Computed values

SCAN predicts that TiVO3 (R3c) has a maximum site-projected spin moment of 2.079 μ_B. r²SCAN gives Pb3V2O7 (No. 68) a maximum site-projected spin moment of 0.970 μ_B. GGA-PBEsol predicts that NiHgF3 (Pm-3m) (spins alternating (111) planes) has a maximum site-projected spin moment of 1.502 μ_B and a total energy relative to the FM-initialised calculation of -243.8 meV per Ni atom. PBE+U predicts that K3Mn2CoF9 (P-1) has a maximum site-projected spin moment of 4.650 μ_B. PBE+U gives Li3V2CrO6 (No. 12) a maximum site-projected spin moment of 2.900 μ_B. GGA-PBEsol gives Li4Co3OF8 (No. 8) a maximum site-projected spin moment of 2.538 μ_B. PBE+U predicts that Eu2HfTiO6 (Fm-3m) has a maximum site-projected spin moment of 6.720 μ_B. GGA-PBE gives LiGdOS (No. 129) (under biaxial strain of -0.5% in the (001) plane) a maximum site-projected spin moment of 6.770 μ_B, a strain energy per atom of 0.532 meV atom⁻¹ and an average in-plane normal stress (+ tensile, − compressive) of -0.858 GPa. mBJ gives CaCoF4 (No. 65) a maximum site-projected spin moment of 2.862 μ_B. PBE+U gives Mn3CoP4O16 (No. 6) a maximum site-projected spin moment of 3.890 μ_B. r²SCAN gives KNaFeF4 (No. 107) a maximum site-projected spin moment of 3.344 μ_B. PBE+U predicts that MgCoSiO4 (Pnma) has a maximum site-projected spin moment of 2.750 μ_B.